Relaxed structures from a DFT study of interstitial Be at the Sb core of the 90° Shockley partial in GaSb (F-43m)

They can include metastable forms and reference structures, such as a clean host or a free molecule. Learned potentials proposed many of the starting structures, and made any amorphous part.

The defect in the dipole's cell (BeGa288Sb288, charge +1), relaxed in r2SCAN:
577
Lattice="21.2393 -21.3152 0.0118 23.7565 21.3152 -0.032 0 0 17.3492" pbc="T T T"
Sb 22.124 -18.211 0.025
Ga 24.6 -17.317 0.02
Sb 24.483 -14.663 0.012
Sb 16.987 -14.625 0.018
Ga 19.493 -13.746 0.018
Ga 26.948 -13.738 0.002
Sb 11.88 -11.105 0.023
Sb 19.442 -11.084 0.012
Ga 21.948 -10.212 0.005
Sb 21.964 -7.553 0.004
Ga 31.871 -6.802 -0.003
Ga 24.467 -6.678 -0.003
Ga 9.303 -6.628 0.021
Ga 16.974 -6.645 0.001
Sb 31.883 -4.18 -0.005
Sb 9.211 -3.962 0.024
Sb 24.558 -4.018 -0.007
Sb 39.159 -4.027 0.032
Ga 27.069 -3.176 -0.008
Ga 4.148 -3.111 0.025
Ga 19.639 -3.107 -0.003
Sb 19.986 -0.457 -0.005
Sb 41.3 -0.449 0.026
Ga 1.241 0.448 0.046
Ga 38.776 0.471 0.039
Sb 30.49 3.019 0.003
Sb 22.847 3.109 -0.006
Sb 38.368 3.117 0.014
Sb 15.518 3.234 -0.002
Ga 25.372 4.014 -0.002
Ga 40.87 4.031 -0.003
Ga 17.993 4.063 -0.002
Sb 33.122 6.525 0.024
Sb 18.065 6.696 0
Sb 25.5 6.67 -0.003
Ga 28.025 7.543 -0.003
Ga 35.642 7.512 0.003
Ga 20.548 7.575 -0.006
Sb 20.57 10.223 -0.001
Sb 28.066 10.206 -0.002
Ga 15.602 11.059 0.012
Ga 23.058 11.114 -0.007
Ga 30.588 11.08 0.012
Sb 15.567 13.698 0.042
Sb 23.018 13.77 -0.005
Sb 30.557 13.753 -0.001
Ga 18.025 14.632 0.008
Ga 25.514 14.652 -0.007
Sb 25.406 17.311 -0.009
Ga 20.377 18.205 0.007
Ga 34.326 -3.267 0.077
Sb 3.78 -0.453 0.106
Ga 8.598 0.427 0.085
Ga 33.182 3.799 0.06
Sb 34.196 -0.616 0.185
Ga 29.703 0.46 0.265
Ga 14.939 0.676 0.336
Ga 12.653 0.663 1.343
Sb 13.22 -3.863 2.008
Sb 11.878 3.154 2.027
Sb 30.626 -11.101 2.14
Ga 13.168 -6.553 2.099
Ga 30.696 -3.23 2.139
Ga 15.845 -3.047 2.143
Ga 7.037 4.051 2.126
Ga 14.29 4.147 2.132
Ga 9.42 7.587 2.098
Sb 18.395 -18.183 2.197
Ga 20.885 -17.294 2.194
Sb 20.754 -14.641 2.185
Sb 28.19 -14.625 2.154
Ga 23.245 -13.764 2.178
Ga 15.711 -13.74 2.191
Sb 15.673 -11.068 2.177
Sb 23.188 -11.111 2.173
Ga 33.129 -10.287 2.155
Ga 10.626 -10.171 2.196
Ga 18.191 -10.186 2.184
Ga 25.675 -10.226 2.171
Sb 33.11 -7.664 2.156
Sb 25.681 -7.579 2.167
Sb 10.632 -7.472 2.184
Sb 18.21 -7.519 2.189
Ga 20.734 -6.653 2.178
Ga 28.173 -6.73 2.155
Ga 35.565 -6.739 2.22
Sb 28.229 -4.086 2.163
Sb 5.455 -3.977 2.202
Sb 20.844 -3.99 2.184
Ga 23.367 -3.098 2.17
Ga 37.936 -3.122 2.21
Ga 7.962 -3.028 2.236
Sb 31.223 -0.638 2.209
Sb 37.593 -0.469 2.24
Sb 16.398 -0.43 2.241
Sb 23.642 -0.442 2.172
Ga 18.886 0.453 2.198
Ga 26.159 0.478 2.153
Ga 42.535 0.482 2.163
Sb 4.6 3.097 2.179
Sb 19.145 3.108 2.169
Sb 26.627 3.11 2.157
Ga 21.639 4.008 2.168
Ga 29.207 3.978 2.173
Ga 37.062 3.99 2.193
Sb 29.301 6.647 2.157
Sb 21.761 6.665 2.164
Sb 36.954 6.655 2.173
Sb 14.351 6.758 2.164
Ga 31.863 7.469 2.192
Ga 16.844 7.571 2.169
Ga 24.26 7.566 2.165
Sb 16.848 10.205 2.176
Sb 24.303 10.225 2.165
Sb 31.878 10.173 2.173
Ga 19.324 11.102 2.165
Ga 26.81 11.111 2.165
Sb 19.281 13.751 2.166
Sb 26.786 13.775 2.165
Ga 21.759 14.646 2.164
Ga 29.297 14.671 2.17
Sb 21.645 17.3 2.161
Ga 24.12 18.194 2.157
Sb 23.791 20.854 2.168
Sb 35.511 -4.096 2.267
Ga 5.085 0.453 2.259
Sb 34.549 3.004 2.257
Sb 7.674 -0.365 2.421
Ga 35.018 0.373 2.492
Sb 12.664 -0.38 3.874
Ga 12.07 -2.977 4.23
Ga 29.841 0.476 4.216
Ga 10.677 4.103 4.227
Sb 24.483 -14.659 4.349
Ga 26.961 -13.773 4.339
Sb 19.453 -11.086 4.348
Sb 26.903 -11.128 4.335
Ga 29.386 -10.262 4.317
Ga 14.396 -10.155 4.337
Ga 21.958 -10.211 4.344
Sb 21.979 -7.553 4.34
Sb 29.374 -7.632 4.324
Sb 14.404 -7.463 4.309
Ga 31.872 -6.848 4.321
Ga 24.479 -6.662 4.335
Sb 31.859 -4.237 4.291
Sb 24.584 -4.004 4.333
Sb 39.201 -4.038 4.346
Ga 27.088 -3.123 4.327
Sb 27.363 -0.466 4.288
Sb 41.382 -0.443 4.341
Ga 1.253 0.457 4.349
Ga 38.889 0.493 4.303
Sb 15.438 3.102 4.276
Sb 22.859 3.112 4.334
Sb 30.484 3.06 4.324
Sb 8.207 3.222 4.328
Ga 17.922 3.99 4.331
Ga 25.387 4.015 4.327
Ga 40.886 4.036 4.34
Sb 18.035 6.645 4.333
Sb 10.657 6.733 4.252
Sb 25.514 6.677 4.327
Ga 20.522 7.543 4.331
Ga 35.645 7.514 4.344
Ga 13.131 7.599 4.333
Ga 28.041 7.557 4.325
Sb 13.119 10.222 4.334
Sb 20.556 10.196 4.329
Sb 28.09 10.23 4.327
Ga 15.61 11.07 4.342
Ga 23.045 11.097 4.333
Ga 30.618 11.125 4.331
Sb 23.007 13.754 4.332
Sb 30.622 13.818 4.329
Ga 18.045 14.627 4.336
Ga 25.501 14.639 4.331
Sb 25.384 17.297 4.329
Ga 20.411 18.206 4.333
Sb 22.132 -18.204 4.364
Ga 24.609 -17.309 4.36
Sb 17 -14.624 4.358
Ga 19.504 -13.745 4.356
Sb 11.884 -11.104 4.362
Ga 16.949 -6.606 4.356
Ga 9.386 -6.507 4.361
Sb 17.031 -3.934 4.365
Sb 9.408 -3.796 4.365
Ga 4.116 -3.123 4.36
Ga 19.601 -3.084 4.351
Sb 3.762 -0.462 4.363
Sb 19.948 -0.434 4.429
Ga 15.148 0.431 4.392
Ga 22.483 0.466 4.379
Sb 38.389 3.122 4.356
Ga 33.16 3.81 4.407
Sb 33.127 6.531 4.372
Sb 15.583 13.705 4.357
Ga 34.274 -3.272 4.46
Ga 8.787 0.655 4.691
Sb 33.898 -0.665 4.799
Ga 11.068 0.646 5.699
Sb 31.203 -0.618 6.2
Ga 30.757 -3.216 6.435
Sb 11.824 3.135 6.375
Ga 9.43 7.572 6.441
Sb 18.393 -18.194 6.545
Ga 20.883 -17.298 6.539
Sb 20.755 -14.642 6.529
Sb 28.19 -14.617 6.523
Ga 23.248 -13.762 6.522
Ga 15.712 -13.74 6.52
Sb 15.674 -11.069 6.502
Sb 23.194 -11.105 6.515
Sb 30.631 -11.107 6.482
Ga 10.624 -10.17 6.526
Ga 18.194 -10.194 6.513
Ga 25.683 -10.215 6.501
Ga 33.117 -10.249 6.512
Sb 25.697 -7.563 6.502
Sb 33.108 -7.622 6.512
Sb 10.629 -7.474 6.528
Sb 18.221 -7.532 6.506
Ga 35.592 -6.778 6.547
Ga 20.742 -6.657 6.507
Ga 28.191 -6.699 6.49
Ga 13.163 -6.554 6.498
Sb 28.266 -4.051 6.491
Sb 5.428 -4.011 6.518
Sb 20.86 -3.998 6.502
Sb 13.207 -3.862 6.486
Ga 7.923 -3.055 6.513
Ga 23.383 -3.1 6.502
Ga 37.967 -3.146 6.503
Sb 23.73 -0.451 6.508
Sb 37.747 -0.479 6.45
Ga 26.239 0.478 6.481
Ga 42.581 0.474 6.506
Sb 4.599 3.111 6.52
Sb 19.121 3.098 6.506
Sb 26.63 3.118 6.489
Ga 14.308 4.005 6.462
Ga 21.631 3.997 6.499
Ga 29.194 3.989 6.477
Ga 37.063 3.984 6.534
Ga 7.047 4.063 6.525
Sb 14.332 6.654 6.48
Sb 21.755 6.658 6.5
Sb 29.294 6.655 6.492
Sb 36.96 6.653 6.511
Ga 16.814 7.539 6.496
Ga 31.842 7.508 6.507
Ga 24.259 7.551 6.497
Sb 16.837 10.184 6.505
Sb 24.299 10.211 6.499
Sb 31.869 10.198 6.502
Ga 19.321 11.075 6.496
Ga 26.807 11.091 6.497
Sb 19.289 13.723 6.492
Sb 26.775 13.754 6.497
Ga 21.762 14.643 6.503
Ga 29.283 14.642 6.492
Sb 21.657 17.299 6.501
Ga 24.133 18.2 6.506
Sb 23.859 20.869 6.517
Sb 35.558 -4.149 6.576
Ga 15.799 -3.005 6.558
Sb 7.338 -0.439 6.62
Ga 4.859 0.449 6.57
Ga 18.655 0.459 6.592
Sb 34.553 3.01 6.608
Sb 16.058 -0.345 6.742
Ga 35.261 0.413 6.801
Sb 11.063 -0.415 8.211
Ga 30.09 0.434 8.486
Ga 29.411 -10.209 8.649
Sb 14.438 -7.514 8.644
Ga 11.707 -3.008 8.558
Sb 27.511 -0.458 8.585
Ga 38.901 0.423 8.619
Sb 30.478 3.073 8.623
Ga 10.69 4.083 8.559
Sb 10.648 6.709 8.607
Ga 13.133 7.553 8.643
Sb 13.123 10.18 8.646
Sb 22.138 -18.206 8.709
Ga 24.611 -17.308 8.7
Sb 24.495 -14.651 8.69
Sb 16.98 -14.635 8.695
Ga 19.489 -13.747 8.696
Ga 26.961 -13.718 8.679
Sb 11.882 -11.099 8.698
Sb 19.444 -11.085 8.688
Sb 26.92 -11.076 8.673
Ga 14.403 -10.193 8.673
Ga 21.952 -10.205 8.682
Sb 29.423 -7.563 8.658
Sb 21.976 -7.545 8.68
Ga 24.482 -6.657 8.672
Ga 31.911 -6.693 8.668
Ga 9.3 -6.625 8.696
Ga 16.975 -6.644 8.678
Sb 39.202 -4.089 8.652
Sb 9.207 -3.959 8.7
Sb 17.094 -3.982 8.671
Sb 24.598 -3.996 8.669
Sb 31.954 -4.04 8.652
Ga 4.151 -3.116 8.706
Ga 19.641 -3.103 8.676
Ga 27.108 -3.099 8.653
Sb 20.005 -0.455 8.676
Sb 41.395 -0.462 8.667
Ga 22.522 0.463 8.662
Sb 8.27 3.104 8.664
Sb 22.858 3.111 8.668
Sb 38.366 3.058 8.693
Sb 15.519 3.233 8.673
Ga 33.086 3.894 8.697
Ga 25.388 4.008 8.661
Ga 40.859 4.022 8.683
Ga 17.992 4.068 8.671
Sb 33.108 6.588 8.676
Sb 18.064 6.702 8.67
Sb 25.505 6.666 8.668
Ga 28.032 7.536 8.667
Ga 35.635 7.521 8.67
Ga 20.549 7.577 8.669
Sb 20.569 10.224 8.673
Sb 28.066 10.202 8.671
Ga 15.608 11.047 8.678
Ga 23.06 11.11 8.67
Ga 30.586 11.08 8.675
Sb 15.581 13.681 8.702
Sb 23.02 13.765 8.672
Sb 30.556 13.753 8.67
Ga 18.05 14.586 8.658
Ga 25.517 14.646 8.673
Sb 25.41 17.305 8.673
Ga 20.402 18.186 8.668
Ga 34.46 -3.268 8.802
Sb 3.8 -0.455 8.798
Ga 8.593 0.426 8.764
Ga 1.273 0.453 8.751
Ga 14.937 0.676 9.012
Sb 34.992 -0.693 9.259
Ga 12.651 0.662 10.018
Sb 37.58 -0.649 10.641
Sb 13.22 -3.862 10.682
Sb 11.878 3.153 10.701
Sb 28.191 -14.625 10.83
Sb 23.199 -11.1 10.846
Sb 30.623 -11.103 10.813
Ga 33.122 -10.29 10.82
Ga 25.687 -10.205 10.844
Sb 33.105 -7.665 10.815
Sb 25.707 -7.552 10.838
Ga 28.201 -6.675 10.824
Ga 13.168 -6.551 10.773
Sb 28.293 -4.017 10.821
Ga 37.998 -3.26 10.839
Ga 30.789 -3.153 10.831
Ga 23.381 -3.092 10.835
Ga 15.845 -3.044 10.817
Sb 31.058 -0.49 10.756
Sb 23.724 -0.442 10.831
Ga 26.28 0.461 10.78
Ga 42.524 0.471 10.849
Sb 19.149 3.113 10.841
Sb 26.64 3.106 10.823
Ga 36.945 3.857 10.839
Ga 21.647 4.012 10.84
Ga 29.212 3.96 10.821
Ga 7.039 4.051 10.802
Ga 14.29 4.145 10.805
Sb 29.303 6.634 10.831
Sb 36.89 6.567 10.834
Sb 21.763 6.669 10.84
Sb 14.353 6.754 10.836
Ga 9.419 7.585 10.771
Ga 16.846 7.568 10.841
Ga 24.266 7.561 10.838
Sb 16.849 10.201 10.85
Sb 24.303 10.221 10.843
Sb 31.871 10.192 10.845
Ga 19.326 11.097 10.844
Ga 26.815 11.1 10.845
Sb 19.281 13.744 10.846
Sb 26.786 13.766 10.846
Ga 21.759 14.638 10.842
Ga 29.297 14.663 10.848
Sb 21.644 17.291 10.839
Ga 24.117 18.19 10.837
Sb 18.4 -18.193 10.87
Ga 20.888 -17.293 10.872
Sb 20.756 -14.64 10.86
Ga 15.661 -13.794 10.861
Ga 23.248 -13.756 10.853
Sb 15.65 -11.105 10.85
Ga 10.623 -10.165 10.868
Ga 18.173 -10.207 10.858
Sb 10.631 -7.468 10.858
Sb 18.205 -7.533 10.862
Ga 35.587 -6.84 10.912
Ga 20.731 -6.657 10.85
Sb 5.454 -3.984 10.884
Sb 20.854 -3.992 10.855
Ga 7.96 -3.031 10.914
Sb 16.401 -0.428 10.914
Ga 18.889 0.457 10.868
Sb 34.293 3.001 10.916
Sb 4.604 3.096 10.857
Ga 31.848 7.498 10.857
Sb 23.785 20.851 10.856
Sb 35.569 -4.22 10.97
Ga 5.09 0.452 10.95
Sb 7.677 -0.367 11.104
Ga 33.523 0.437 11.12
Sb 12.664 -0.381 12.548
Ga 12.07 -2.977 12.904
Ga 38.663 0.45 12.936
Ga 29.891 0.472 12.93
Sb 15.439 3.103 12.95
Ga 10.677 4.1 12.901
Sb 10.657 6.728 12.924
Sb 22.135 -18.208 13.039
Ga 24.611 -17.309 13.034
Sb 24.482 -14.66 13.021
Sb 16.974 -14.65 13.025
Ga 19.485 -13.761 13.024
Ga 26.96 -13.773 13.012
Sb 11.882 -11.106 13.03
Sb 19.444 -11.099 13.019
Sb 26.902 -11.127 13.007
Ga 29.382 -10.259 12.988
Ga 14.393 -10.158 13.007
Ga 21.951 -10.217 13.014
Sb 21.979 -7.556 13.011
Sb 29.368 -7.626 12.992
Sb 14.404 -7.465 12.98
Ga 31.869 -6.862 12.984
Ga 24.48 -6.661 13.003
Ga 16.948 -6.607 13.027
Ga 9.385 -6.509 13.037
Sb 31.874 -4.246 12.968
Sb 39.193 -4.057 13.048
Sb 24.594 -4.002 12.997
Sb 17.033 -3.934 13.036
Sb 9.409 -3.798 13.041
Ga 4.111 -3.126 13.039
Ga 19.603 -3.082 13.016
Ga 27.098 -3.116 12.987
Sb 3.748 -0.466 13.047
Sb 27.402 -0.461 12.988
Sb 41.233 -0.462 12.953
Ga 1.232 0.451 13.039
Ga 22.508 0.461 13.022
Sb 22.867 3.109 13.006
Sb 30.453 3.076 13.025
Sb 38.33 3.096 12.998
Sb 8.209 3.219 13.003
Ga 17.923 3.992 13.003
Ga 25.397 4.008 12.994
Ga 40.852 4.006 12.993
Sb 18.035 6.647 13.01
Sb 25.519 6.67 13.003
Ga 20.521 7.547 13.008
Ga 28.053 7.536 13.009
Ga 35.637 7.512 13.008
Ga 13.13 7.594 13.002
Sb 13.116 10.214 12.999
Sb 20.551 10.203 13.013
Sb 28.094 10.214 13.009
Ga 15.615 11.035 13.029
Ga 23.043 11.097 13.011
Ga 30.618 11.119 13.015
Sb 23.002 13.755 13.015
Sb 30.622 13.812 13.01
Ga 18.041 14.61 13.023
Ga 25.497 14.637 13.009
Sb 25.377 17.295 13.01
Ga 20.395 18.2 13.004
Ga 34.303 -3.328 13.113
Sb 19.965 -0.434 13.089
Ga 15.147 0.432 13.063
Ga 33.077 3.909 13.09
Sb 33.1 6.596 13.058
Sb 15.592 13.66 13.06
Ga 8.792 0.653 13.369
Sb 33.849 -0.73 13.494
Ga 11.073 0.647 14.376
Sb 31.273 -0.698 14.903
Sb 11.826 3.136 15.05
Ga 30.753 -3.304 15.138
Ga 26.203 0.496 15.126
Ga 14.309 4.007 15.135
Ga 9.428 7.565 15.111
Sb 18.371 -18.198 15.201
Ga 20.869 -17.309 15.202
Sb 20.743 -14.651 15.197
Sb 28.187 -14.621 15.196
Ga 23.238 -13.771 15.192
Ga 15.713 -13.738 15.192
Sb 15.674 -11.069 15.172
Sb 23.186 -11.113 15.186
Sb 30.626 -11.116 15.152
Ga 33.116 -10.267 15.178
Ga 10.624 -10.176 15.201
Ga 18.194 -10.195 15.185
Ga 25.675 -10.224 15.173
Sb 25.686 -7.572 15.174
Sb 33.098 -7.646 15.178
Sb 10.631 -7.479 15.202
Sb 18.219 -7.533 15.177
Ga 35.579 -6.795 15.228
Ga 20.74 -6.66 15.176
Ga 28.18 -6.711 15.164
Ga 13.163 -6.556 15.17
Sb 28.245 -4.06 15.16
Sb 5.429 -4.013 15.193
Sb 20.855 -4 15.17
Sb 13.209 -3.863 15.158
Ga 37.933 -3.158 15.202
Ga 7.923 -3.057 15.188
Ga 23.378 -3.107 15.163
Ga 15.799 -3.005 15.228
Sb 23.71 -0.455 15.177
Sb 37.679 -0.493 15.185
Ga 4.861 0.448 15.241
Ga 42.444 0.455 15.161
Sb 34.548 3.044 15.216
Sb 4.599 3.108 15.193
Sb 19.121 3.098 15.178
Sb 26.617 3.123 15.182
Ga 21.631 3.995 15.168
Ga 29.188 3.961 15.189
Ga 37.057 4.004 15.194
Ga 7.047 4.06 15.198
Sb 29.297 6.634 15.194
Sb 14.331 6.656 15.154
Sb 21.755 6.656 15.174
Sb 36.959 6.666 15.177
Ga 16.816 7.533 15.179
Ga 24.259 7.548 15.17
Ga 31.84 7.504 15.221
Sb 16.838 10.175 15.198
Sb 24.299 10.209 15.175
Sb 31.869 10.194 15.195
Ga 19.314 11.087 15.184
Ga 26.808 11.09 15.172
Sb 19.274 13.74 15.194
Sb 26.775 13.753 15.172
Ga 29.283 14.64 15.17
Ga 21.749 14.652 15.181
Sb 21.635 17.312 15.185
Ga 24.114 18.205 15.18
Sb 23.769 20.866 15.177
Sb 35.53 -4.165 15.267
Sb 7.339 -0.44 15.294
Ga 18.657 0.458 15.251
Sb 16.059 -0.345 15.41
Ga 35.234 0.464 15.369
Sb 11.067 -0.416 16.885
Ga 11.71 -3.009 17.232
Be 31.921 -0.159 17.195
Ga 10.691 4.084 17.234
Sb 26.9 -11.101 17.346
Ga 14.404 -10.194 17.346
Ga 29.39 -10.25 17.32
Sb 29.38 -7.616 17.332
Sb 14.437 -7.516 17.316
Sb 17.091 -3.983 17.343
Sb 27.302 -0.51 17.304
Ga 22.494 0.465 17.326
Sb 8.271 3.105 17.338
Sb 10.647 6.711 17.282
Ga 13.133 7.556 17.318
Sb 13.121 10.184 17.323
